{"formula": "trigonal Li3CeSb2", "sg": "P-3m1", "case": "(10-10) facet, slab thickness = 7.9 Å", "xc": "GGA-PBEsol", "magnetization M [μB/atom]": 0.17}